Computed values

compound	theory	remark	result
AlAs0.875Sb0.125/Ge on Ge(110)	HSE06 + SOC	this method failed a lab check: barrier for electrons	CBM of the second layer relative to the first layer 0.071 eV
GaAs/GaAsP (P content 18.75%) interface, pseudomorphic on GaAs(001)	HSE06 + SOC	-	CBM of the second layer relative to the first layer 0.098 eV; VBM of the first layer relative to the second layer 0.057 eV; calculated bandgap of the first layer 1.304 eV; calculated bandgap of the second layer 1.459 eV
In0.125Al0.4375Ga0.4375As0.125P0.875/In0.25Ga0.75P0.6875Sb0.3125 interface, pseudomorphic on GaAs(001)	HSE06 + SOC	-	CBM of the second layer relative to the first layer 0.232 eV; VBM of the first layer relative to the second layer -0.815 eV; calculated bandgap of the first layer 1.872 eV; calculated bandgap of the second layer 1.289 eV
In0.5625Al0.4375As0.25P0.75/In0.125Al0.875As0.875P0.125 interface, pseudomorphic on InP(001)	HSE06 + SOC	-	CBM of the second layer relative to the first layer -0.111 eV; VBM of the first layer relative to the second layer -0.109 eV; calculated bandgap of the first layer 1.840 eV; calculated bandgap of the second layer 1.620 eV
In0.75Ga0.25As0.1875P0.8125/In0.6875Ga0.3125As0.375P0.625 interface, pseudomorphic on InP(001)	HSE06 + SOC	-	CBM of the second layer relative to the first layer -0.083 eV; VBM of the first layer relative to the second layer -0.073 eV; calculated bandgap of the first layer 1.193 eV; calculated bandgap of the second layer 1.037 eV
AlGaN (Al content 68.75%)/AlGaN (Al content 6.25%) interface, pseudomorphic on GaN(0001)	HSE06 + SOC	-	CBM of the second layer relative to the first layer -0.744 eV; calculated bandgap of the first layer 4.447 eV; calculated bandgap of the second layer 3.346 eV
AlAs0.3125P0.6875/AlAs0.9375P0.0625 on GaAs(001)	HSE06 + SOC	-	CBM of the second layer relative to the first layer 0.298 eV; VBM of the first layer relative to the second layer -0.192 eV; calculated bandgap of the first layer 1.880 eV; calculated bandgap of the second layer 1.987 eV
MgSeTe (Te content 12.5%)/InAs interface, pseudomorphic on InAs(110)	HSE06 + SOC	this method failed a lab check: barrier for electrons	CBM of the second layer relative to the first layer -1.256 eV